1. a perfect crystal of bcc Mo, pulled normal to (114) at 0 K with the lateral lattice held and no shear, in its smallest cell, which allows no slip, tension positive: r²SCAN normal stress (at 0% strain) -0.1 GPa, normal stress (at 3% strain) 12.5 GPa, normal stress (at 6% strain) 22.4 GPa, normal stress (at 9% strain) 30.1 GPa, normal stress (at 12% strain) 35.8 GPa, normal stress (at 15% strain) 39.4 GPa
2. fcc Cu Σ5(310)[001] symmetric tilt grain boundary with substitutional Se, one selenium atom for every 0.20 nm² of grain boundary, elongated normal to it at 0 K with transverse dimensions constrained, 40-site bicrystal of least width 3.6 Å, boundaries separated by 12 Å, strain based on the clean bicrystal's length, positive values tensile: PBEsol normal stress (at 0% strain) -3.9 GPa, normal stress (at 3% strain) 1.9 GPa, normal stress (at 6% strain) 6.5 GPa, normal stress (at 9% strain) 10.1 GPa, normal stress (at 12% strain) 12.7 GPa, normal stress (at 13.5% strain) 13.2 GPa
3. B solute occupying an interstice in the Σ3 (111)/[1-10] symmetric tilt GB of bcc W, one boron atom for every 0.17 nm² of grain boundary, elongated normal to it at 0 K with transverse dimensions constrained, 30-site bicrystal of least width 4.5 Å, boundaries separated by 14 Å, strain based on the clean bicrystal's length, positive values tensile: PBEsol (remark: not fully relaxed) normal stress (at 21% strain) 29.9 GPa
4. fcc Al Σ5(210)[001] symmetric tilt grain boundary with substitutional Bi, one bismuth atom for every 0.18 nm² of grain boundary, elongated normal to it at 0 K with transverse dimensions constrained, 32-site bicrystal of least width 4.0 Å, boundaries separated by 15 Å, strain based on the clean bicrystal's length, positive values tensile: RPBE normal stress (at 15.75% strain) 3.8 GPa